Calculated properties

aqueous [Fe(C6H5O2)(H2O)4]⁺, octahedral, quintet, ligand bound by 1 phenolic O and 1 phenolic OH, protonated at coordinated phenolic O; ligand, in any protonation state: catecholate
functional: B3LYP-D4/C-PCM with 12 explicit outer waters
mean bond length from Fe to the ligand's phenolic O: 2.055 Å
mean bond length from Fe to the ligand's phenolic OH: 2.244 Å
d_avg(Fe–OH₂): 2.182 Å
number of solute–outer water hydrogen bonds with the solute as donor: 9
number of hydrogen bonds donated to the solute by outer-shell water molecules: 5